DFT results

Calculations on W2O2I3Br5 (P1) with r2SCAN (remark: doubtful) yield an average high-frequency dielectric constant of 9.120 and an isotropically averaged refractive index n(λ → ∞) of 3.020.

Calculations on YLu3O8 (Cm) with r2SCAN yield an average high-frequency dielectric constant of 3.947 and an isotropically averaged refractive index n(λ → ∞) of 1.987.

Calculations on KTlSe2 (I4/mcm) with PBEsol (remark: doubtful) yield an average high-frequency dielectric constant of 7.885 and an isotropically averaged refractive index n(λ → ∞) of 2.808.

Calculations on ilmenite-type calcium stannate with r²SCAN+D3(BJ) yield an average high-frequency dielectric constant of 3.577, an isotropically averaged refractive index n(λ → ∞) of 1.891 and a ne − no of -0.084.